Simulation summary

According to DFT-HSE06, the B 1s core level of Zn$_{4}$B$_{6}$O$_{12}$S (space group I$\bar{4}$3m) has an E$_{B}$ referred to the valence-band maximum (VBM) of 188.82 eV.